Computed values

Formula	Case	Method	Remark	Spin-up minus spin-down s-electron count in the atomic PAW sphere [electrons]	p-projected spin density integrated over the atomic PAW sphere [electrons]	d-projected spin population within the atomic PAW sphere [electrons]
low-density a-InGaZnO4 model with ρ = 5.53 g·cm⁻³	In atom (neighbours O at 2.05, 2.05, 2.09, 2.13 and 2.46 Å; nearest metal In at 3.28 Å; 4.41 Å from the defect) at interstitial H (charge 0; as H on metal; nearest metals Zn at 1.8 Å, In at 2.2 Å, In at 3.0 Å, Zn at 3.1 Å and Zn at 3.3 Å)	LAK on r2SCAN geometries	a learned potential made the glass; the structure isn't a minimum in HSE06; this form is never the stable one in HSE06	-0.003	-0.002	0.004